Calculated properties

carbon diselenide (CSe<sub>2</sub>) (space group P4<sub>2</sub>/mnm) was studied in optB88-vdW, where its average volume per atom equals 30.5 A^3/atom.
BaAgF<sub>6</sub> (space group C2/m) was studied in OFR2, where its E<sub>f</sub> equals -2.07 eV/atom.